## single C atom adsorbed on Pd(100)
transition-state theory on r2SCAN+rVV10 with PBEsol's prefactor results
remark: this method missed its lab check on barriers; the saddle lies beneath the surface; the slab's magnetism may be an artefact
per-path rate constant for hopping in the lowest-barrier direction at 25 °C: 5.8e-07 s⁻¹
per-path rate constant for hopping in the lowest-barrier direction at 100 °C: 0.0042 s⁻¹
per-path rate constant for hopping in the lowest-barrier direction at 250 °C: 100 s⁻¹
per-path rate constant for hopping in the lowest-barrier direction at 400 °C: 28000 s⁻¹

## a single Cu adatom on monolayer h-BN under 3% of biaxial tension
transition-state theory on HSE06//r2SCAN+rVV10 with r2SCAN+rVV10's prefactor results
remark: the same calculation in r2SCAN+rVV10 missed its lab check on barriers
per-path rate constant for hopping in the lowest-barrier direction at 25 °C: 7.5e+10 s⁻¹